First-principles data

compound	space group	case	functional	result
AgAlTeS (012)	No. 24	-	DFT-r2SCAN	surface energy 0.41 J/m²
La2C2Se	C2/c	(101) surface, slab: large	the study of adsorption in HSE06+D4 (starting from r²SCAN's structures)	adsorption energy of Cl by HSE06+D4 -2.35 eV
PrGeBi	No. 63	-	r²SCAN+rVV10	shear modulus 42 GPa; Young's modulus 105 GPa
antiperovskite La₃SnC	-	-	r²SCAN+rVV10	density 6.46 g/cm³; energy above competing phases -22 meV/atom; cohesive energy 5.40 eV/atom; states at Fermi level 0.48 per eV per atom
Ir2Pt	P-3m1	(01-11) surface	DFT-r2SCAN	surface energy 2.16 J/m²
Cu2GaTe3	Cc	(13-3) surface	DFT-r2SCAN	surface energy 0.42 J/m²
Ca₂AlO₃Cl	No. 129	-	r²SCAN+U ΔSCF, scaled to measurement	estimated energy of Eu²⁺'s lowest 4f-5d absorption 2.55 eV
AcTe2S	Cmcm	(010) surface	DFT-r2SCAN	work function 5.01 eV